r2SCAN meta-GGA predicts that NbPb2ScO6 [Amm2] (-1% biaxial strain in the (001) plane) has a hole mass (harmonic mean over directions) of 0.605 m_e, an energy relative to the unstrained cell of 2.534 meV/atom and a mean in-plane stress, positive in tension of -2.675 GPa.